{"compound": "hexagonal GaN (P63mc) in which Hg substitutes for 1.39% of the Ga (dopant concentration 6.1×10²⁰ cm⁻³)", "system": "periodically doped with neutral impurities, r2SCAN cell parameters from before doping, excluding SOC", "method": "r2SCAN meta-GGA", "remark": "not checked against measurements; its carriers are neither clearly free nor bound", "ΔE_CBM (doped minus undoped, host cores aligned) [eV]": -0.012, "spectral weight retained by the conduction band edge [%]": 99, "CBM weight on Hg [%]": 1.2, "exchange splitting of the conduction band minimum (minority minus majority spin) [eV]": 0.016}
{"compound": "2H-WS2 (P63/mmc) substitutionally doped with manganese to 7.7×10²⁰ cm⁻³ (4.17% of the tungsten sites)", "system": "no SOC, bulk layered, periodic neutral dopants at the undoped r2SCAN+rVV10 lattice constants, mm2 site", "method": "TASK on r²SCAN+rVV10 geometries", "remark": "not checked against measurements; another form is close in energy, and other methods may prefer it", "ΔE_CBM (doped minus undoped, host cores aligned) [eV]": 0.052, "spectral weight retained by the conduction band edge [%]": 88, "CBM weight on Mn [%]": 3.4, "exchange splitting of the conduction band minimum (minority minus majority spin) [eV]": -0.050}
{"compound": "heavily doped Si (Fd-3m) with Mn substituting for 0.781% of the host atoms (3.9×10²⁰ cm⁻³)", "system": "periodically doped with neutral impurities, r2SCAN cell parameters from before doping, excluding SOC", "method": "r2SCAN meta-GGA", "remark": "not checked against measurements", "ΔE_CBM (doped minus undoped, host cores aligned) [eV]": 0.026, "spectral weight retained by the conduction band edge [%]": 94, "CBM weight on Mn [%]": 5.5, "exchange splitting of the conduction band minimum (minority minus majority spin) [eV]": -0.046}
{"compound": "InGaZnO4 (space group R3m) doped with 1.4×10²¹ cm⁻³ B on 11.1% of the Ga sites", "system": "ordered uncharged dopants of point symmetry m, crystal with separate gallium and zinc layers, r2SCAN-optimized lattice of the undoped material, spin-orbit effects ignored", "method": "r2SCAN meta-GGA", "remark": "not checked against measurements; another form is close in energy, and other methods may prefer it", "ΔE_CBM (doped minus undoped, host cores aligned) [eV]": -0.028, "spectral weight retained by the conduction band edge [%]": 92, "CBM weight on B [%]": 0.9}
{"compound": "hexagonal SiC (4H, P6₃mc) with 1.3×10²¹ Be atoms/cm³ occupying 2.78% of the Si positions", "system": "periodic neutral impurity centers of 3m symmetry, hexagonal site with a first shell of 4 C, pristine r2SCAN lattice vectors, non-SOC calculation", "method": "HSE06 on r²SCAN geometries", "remark": "not checked against measurements; another form is close in energy, and other methods may prefer it; its carriers are neither clearly free nor bound", "ΔE_CBM (doped minus undoped, host cores aligned) [eV]": 0.131, "spectral weight retained by the conduction band edge [%]": 99, "CBM weight on Be [%]": 0.2}